First-principles data

r2SCAN-L gives tetragonal PdCu2Al3 intermetallic (space group P4/mmm) a volume of 13.5 Å³/atom.